crystal, space group, case, functional, remark, result
MgO6V2, #12, -, PBE, -, minimum nearest-neighbour distance 1.640 Å
(110)-oriented CoRuSi2 surface, #123, 6.1 Å film, PBEsol, -, work function Φ 5.0 eV
NSc, -, "(001) film, about 11 Å thick, with In for the outermost Sc", PBE, -, ⟨dNN⟩ 2.248 Å; thickness t measured between outermost atomic centres 9.246 Å; nearest-neighbour separation between a substitutional atom and the host film 2.255 Å
ordered InP0.8As0.2, #44, -, PBE, -, volume 27 Å^3/atom
CuPt-ordered InGaP2, R3m, "(11-20) surface, 8.0 Å film", rSCAN, doubtful: it includes the strain energy of another functional's geometry, surface energy 0.7 J m⁻²
Ir5Ru3, #38, "Cu_Ru center (site 1 of 3), 8.33% Cu", r²SCAN, -, a-axis lattice constant 4.349 Å; unit-cell parameter b 5.444 Å; c-axis lattice parameter 9.449 Å; average distance from the dopant site to its 12 nearest neighbors 2.709 Å; atomic volume change ΔΩ/Ω0 -0.333 %
Ta3Nb3As5P, Cm, -, PBEsol, -, volume 17 Å^3/atom
GeNi3PtSi3, #6, "Pd_Ni center (next to 2 Ge, 4 Ni and 4 Si), 16.7% Pd", PBE, -, electronic DOS in a window of about ±0.4 eV centered on the Fermi energy 0.294 states/eV per atom
(100)-oriented ordered In0.2Ga0.8As surface, #44, 4.1 Å film, PBE, -, valence band maximum below the vacuum level 5.2 eV
(111)-oriented Cl6Rb2Sb surface, #225, 17.5 Å film, PBE, doubtful: it includes the strain energy of another functional's geometry, surface energy 0.0 J m⁻²
AlIn3SbAs3, R3m, -, MACE-MPA-0 (machine-learned potential), -, heat of formation -0.2 eV/atom
(010)-oriented MoTaTiW surface, #35, 4.5 Å film, LDA, -, work function Φ 4.9 eV